According to r2SCAN+rVV10, a single CH4 molecule on freestanding graphene with a pore formed by removing one six-carbon ring and capping each of the 6 edge atoms with one H (at the transition state for passing through) has a harmonic wavenumber ν̃ of the highest-frequency guest mode (rigid membrane) of 3267 cm^-1, a harmonic wavenumber ν̃ of the 2nd highest guest mode (rigid membrane) of 3233 cm^-1, an ω_harm of the guest (3rd highest mode, frozen sheet) of 3173 cm^-1, a 4th highest harmonic frequency from the guest-only partial Hessian of 3067 cm^-1, a 5th highest harmonic frequency from the guest-only partial Hessian of 1620 cm^-1 and a 6th highest harmonic frequency from the guest-only partial Hessian of 1554 cm^-1.
According to r2SCAN+rVV10, one Se atom on free-standing monolayer h-BN with a single N vacancy (the relaxed defect's two sides differ, and one is called the upper, at the transition state for passing through) has a harmonic wavenumber ν̃ of the highest-frequency guest mode (rigid membrane) of 413 cm^-1, a harmonic wavenumber ν̃ of the 2nd highest guest mode (rigid membrane) of 394 cm^-1 and a harmonic wavenumber of the guest with the sheet held still (3rd highest mode, negative if imaginary) of -116 cm-1.
According to r2SCAN+rVV10, one Se atom on free-standing monolayer 1H-WS2 with one S vacancy in the upper face (at the transition state for passing through) (remark: bonds of the sheet break open; the guest pulls one of the sheet's atoms from its place) has a harmonic wavenumber ν̃ of the highest-frequency guest mode (rigid membrane) of 337 cm^-1 and a harmonic wavenumber ν̃ of the 2nd highest guest mode (rigid membrane) of 300 cm^-1.
At the r2SCAN+rVV10 level, one Ar atom on free-standing pristine hexagonal bilayer SiO2 (at the transition state for passing through) shows a harmonic wavenumber ν̃ of the highest-frequency guest mode (rigid membrane) of 246 cm^-1 and a harmonic wavenumber ν̃ of the 2nd highest guest mode (rigid membrane) of 244 cm^-1.
According to r2SCAN+rVV10, one Ar atom on free-standing graphene with a six-atom hole (one ring) (at the transition state for passing through) has a harmonic wavenumber ν̃ of the highest-frequency guest mode (rigid membrane) of 137 cm^-1 and a harmonic wavenumber ν̃ of the 2nd highest guest mode (rigid membrane) of 131 cm^-1.
According to r2SCAN+rVV10, Kr/graphene (single atom, free-standing sheet, C₆-ring vacancy with its 6 edge atoms replaced by O) (at the transition state for passing through) has a harmonic wavenumber ν̃ of the highest-frequency guest mode (rigid membrane) of 160 cm^-1 and a harmonic wavenumber ν̃ of the 2nd highest guest mode (rigid membrane) of 145 cm^-1.
According to r2SCAN+rVV10, a single S atom interacting with a perfect free-standing monolayer of 1H-WS2 (at the transition state for passing through) (remark: bonds of the sheet break open; the guest pulls one of the sheet's atoms from its place; changing places with one of the sheet's atoms may be far easier; changing places with one of the sheet's atoms is probably far easier) has a harmonic wavenumber ν̃ of the highest-frequency guest mode (rigid membrane) of 566 cm^-1, a harmonic wavenumber ν̃ of the 2nd highest guest mode (rigid membrane) of 529 cm^-1 and a harmonic wavenumber of the guest with the sheet held still (3rd highest mode, negative if imaginary) of -109 cm-1.
At the r2SCAN+rVV10 level, one Cl atom on free-standing pristine monolayer h-BN (where it lands) (remark: within the noise) shows a harmonic wavenumber ν̃ of the 2nd highest guest mode (rigid membrane) of 61 cm^-1 and an ω_harm of the guest (3rd highest mode, frozen sheet) of 45 cm^-1.
According to r2SCAN+rVV10, one Cl atom on free-standing graphene with a six-atom hole (one ring) whose 6 rim atoms are replaced by N (where it lands) has a harmonic wavenumber ν̃ of the highest-frequency guest mode (rigid membrane) of 122 cm^-1.
According to r2SCAN+rVV10, one phosphorus atom on free-standing single-layer hexagonal BN containing a single boron vacancy (at the transition state for passing through) has a harmonic wavenumber ν̃ of the highest-frequency guest mode (rigid membrane) of 697 cm^-1, a harmonic wavenumber ν̃ of the 2nd highest guest mode (rigid membrane) of 697 cm^-1 and a harmonic wavenumber of the guest with the sheet held still (3rd highest mode, negative if imaginary) of -499 cm-1.
At the r2SCAN+rVV10 level, one F atom on free-standing pristine monolayer h-BN (at the transition state for passing through) (remark: bonds of the sheet break open) shows a harmonic wavenumber ν̃ of the highest-frequency guest mode (rigid membrane) of 947 cm^-1, a harmonic wavenumber ν̃ of the 2nd highest guest mode (rigid membrane) of 419 cm^-1 and a harmonic wavenumber of the guest with the sheet held still (3rd highest mode, negative if imaginary) of -232 cm-1.